Calculations on ZnBi8La8Ca7Ba8O48 [C2/m, No. 12] with r2SCANh yield a theoretical band gap of 3.43 eV.